Ca1 La1 Si2(001) surface (No. 63), 9.8 Å thick film
functional: GGA-PBEsol
density of states within about 0.2 eV of the Fermi level: 0.555 states/eV per atom